DFT results

## (11-20) Zr3N2 surface [R3m], 8.0 Å film
HSE06 hybrid DFT results
remark: doubtful: it includes the strain energy of another functional's geometry
γ_surf: 2.20 J m⁻²

## Ti2Nb3Ta2C7 [Cm]
DFT-LDA results
density of states within about 0.4 eV of the Fermi energy: 0.336 states/eV per atom

## Sr3MgN [Pm-3m], O substituting for N, 1 in 8
HSE06 hybrid DFT results
density of states within about 0.4 eV of the Fermi energy: 0.603 states/eV per atom

## (001) SrMg4Ag2 surface [P4_2/mnm], 9.1 Å film
HSE12s results
remark: doubtful: it includes the strain energy of another functional's geometry
γ_surf: 0.75 J m⁻²

## YFeAl4 [Pmma]
PET-OMat-S (machine-learned potential) results
bulk modulus K: 93 GPa

## Cu3V2O8 [P-1]
PBEsol+DMFT results
largest long-lived d-shell local moment in the paramagnetic state: 0.832 μ_B
largest instantaneous d-electron local moment: 0.938 μ_B

## CoPd [P-6m2], (11-20) surface, 4.0 Å film
r2SCAN meta-GGA results
remark: doubtful
spin polarization around the Fermi energy: -70.11 %

## BaTiH4 [R-3m]
HSE12s results
calculated VBM–CBM gap: 0.00 eV

## SnGeSTe [Pm]
SCAN+rVV10 results
mh* (harmonic average over directions): 0.254 m_0

## Sc2IrCoGa4 [Amm2]
PET-OMat-S (machine-learned potential) results
V/N: 16.5 Å3/atom

## (10-10) Y3NiIn5 surface [P-62m], 19.1 Å film
HSEsol results
electron work function: 3.78 eV

## Mg2HfIn [P4/mmm], Zr on the Hf site, 1 in 8
HSE12s results
density of states within about 0.4 eV of the Fermi energy: 0.379 states/eV per atom

## (100) Rh2Ge surface [Pnma], 5.4 Å film
HSE06 hybrid DFT results
electron work function: 4.82 eV

## Cd3Zn3S5Se [P1], neutral antisite Zn on the Cd sublattice (next to 4 S), 24-atom cell, from the pure elements
r2SCAN meta-GGA results
E_form: -0.40 eV

## Ca6IrAg5 [Cmmm], (100) surface, 7.6 Å film
HSEsol results
calculated VBM–CBM gap: 0.00 eV

## Mo3InS3 [P63/m], (0001) surface, 6.6 Å film
SCAN+rVV10 results
remark: doubtful: it includes the strain energy of another functional's geometry
γ_surf: 1.18 J m⁻²

## NbNi17 [P-6m2], far pair
DFT (PBEsol) results
density of states within about 0.4 eV of the Fermi energy: 1.526 states/eV per atom
spin polarization around the Fermi energy: -47.38 %
total spin moment ms of the cell: 13.51 μ_B
highest spin moment of any atom: 0.603 μ_B
pair binding energy (negative = bound): -0.346 eV

## (100) La5Ir2Zn5 surface [C2/m], 5.7 Å film
MS-PBEl results
remark: doubtful: it includes the strain energy of another functional's geometry
γ_surf: 0.88 J m⁻²

## Sr2MgIn3Al4 [P-4m2], Cd on the Al site (site 1 of 3), 1 in 16
r2SCAN+rVV10 results
substitutional energy: -0.25 eV

## InAl3N4 [Amm2], neutral Al interstitial, 32-atom cell, from the pure elements
r2SCAN meta-GGA results
E_form: 6.23 eV

## W2SeTe3 [Cm]
r2SCAN+rVV10 results
mean spacing of neighbouring layers: 7.026 Å

## Sr2YSbO6 [R-3]
r2SCAN meta-GGA results
calculated widest gap in the density of states around EF: 4.766 eV
calculated highest occupied to lowest unoccupied eigenvalue gap: 4.766 eV

## (10-11) Pd2Te3 surface [R-3c], 11.5 Å film
DFT (PBEsol) results
γ_surf: 0.55 J m⁻²

## (110) BaSr3Cu2 surface [C2/m], 12.5 Å film
HSE06 hybrid DFT results
remark: doubtful: it includes the strain energy of another functional's geometry
γ_surf: 0.50 J m⁻²